First-principles data

formula; symmetry; case; functional; remark; ⁴³Ca Fermi-contact hyperfine constant [MHz]; anisotropic ⁴³Ca hyperfine constant b (A∥ = a + 2b) [MHz]
monoclinic ZrO2; P21/c; Ca on Zr's site next to Cl on O's site, charge 0, spin 1/2, on the O site with 3 Zr at a mean 2.09 Å, about C1 symmetry, nucleus: Ca with 6 O at 2.17 to 2.44 Å and 1 Cl at 2.59 Å, part of the defect, 2.31 Å from the atom with the most spin; r²SCAN on HSE06 geometries; "this charge is never the stable one; the isotropic part lacks core polarization"; 2.64; -0.33